Simulation summary

formula & symmetry & case & theory & remark & result \\
\hline
rutile GeO2 & P4_2/mnm, tetragonal & N substituting for O adjacent to As substituting for Ge (N_O–As_Ge), charge +1, spin 1/2, about Cs symmetry, nucleus: O with 1 As at 1.86 Å and 2 Ge at 1.93 Å, 2.63 Å from the atom with the most spin, mean of 2 alike & DD-PBE0 on HSE06 geometries & - & ¹⁷O hyperfine coupling (Axx + Ayy + Azz)/3 -6.75 MHz; A_dip(¹⁷O) (A∥ = A_iso + 2A_dip) -4.57 MHz; ¹⁷O nuclear quadrupole coupling e²Qq/h 8.50 MHz; atomic spin population (Voronoi partitioning) 0.023 electrons \\
centrosymmetric orthorhombic Pbcn HfO2 with Ca on 3.12% of the cation sites, O vacancies compensating the dopants on 1.56% of the O sites and uncompensated O vacancies on 3.12% of the O sites & - & stress-free, one quasi-random Hf31CaO61 cell & DFT-r2SCAN & not checked against measurements & shortest cell edge in the pseudocubic setting 4.916 Å; middle pseudocubic lattice parameter 5.219 Å; largest pseudocubic lattice parameter 5.713 Å \\